Computed values

WC(10-10)/Ba3In2O6(001) | r2SCAN+rVV10 (remark: this method failed a lab check: work of separation) | work of separation per unit area 0.713 J/m2
Yb(100)/BaMoO4(112), lattice match 2 | r2SCAN+rVV10 (remark: this method failed a lab check: work of separation) | work of separation per unit area 1.59 J/m2
Pnma LaAsTe(001) on F-43m GaAs(100) | r2SCAN+rVV10 | work of separation per unit area 0.890 J/m2 | shortest film–substrate distance 2.69 Å | interfacial dipole shift -0.594 eV
NiAs(10-10)/ZnAl2S4(110) | r2SCAN+rVV10 (remark: this method failed a lab check: work of separation) | work of separation per unit area 0.484 J/m2
PtIn2(111)/Ba2NF(0001) | r2SCAN+rVV10 (remark: this method failed a lab check: work of separation) | work of separation per unit area 0.703 J/m2
Y2BiO2(103)/Au(111) | r2SCAN+rVV10 | work of separation per unit area 1.33 J/m2 | shortest film–substrate distance 2.61 Å | work function of Y2BiO2 minus that of Au -1.66 eV
HfSe3(001)/hexagonal GaN(11-20) | r2SCAN+rVV10 | work of separation per unit area 0.399 J/m2 | shortest film–substrate distance 3.04 Å | interfacial dipole shift -0.600 eV
C2/m Sc2Si2O7(010) on Fm-3m PbTe(100) | r2SCAN+rVV10 | work of separation per unit area 0.673 J/m2 | shortest film–substrate distance 2.45 Å | interfacial dipole shift -0.886 eV
Cu2SiSe3(010)/SrTiO3(110) | r2SCAN+rVV10 | work of separation per unit area 1.33 J/m2 | shortest film–substrate distance 1.66 Å | interfacial dipole shift 1.13 eV
TaB2(10-11)/Li2O(111) | r2SCAN+rVV10 (remark: this method failed a lab check: work of separation) | work of separation per unit area 0.835 J/m2
NaErS2(10-14)/Ga2AsP(100) [zincblende (110)], lattice match 2 | r2SCAN+rVV10 | work of separation per unit area 0.748 J/m2 | shortest film–substrate distance 2.48 Å | interfacial dipole shift -1.54 eV
F-43m AlSb(110) on P21/m HfSe3(001) | r2SCAN+rVV10 | work of separation per unit area 0.307 J/m2 | shortest film–substrate distance 2.36 Å | interfacial dipole shift -0.294 eV